DFT results

SrMgCo$_2$Ge$_2$ in P$\bar{3}$m1, No. 164; r2SCAN; net spin moment 0.00 μ_B/atom
Na$_5$LiMn$_2$(CO$_3$)$_2$(PO$_4$)$_2$ in Pm, No. 6; r2SCAN+U; net spin moment 0.00 μ_B/atom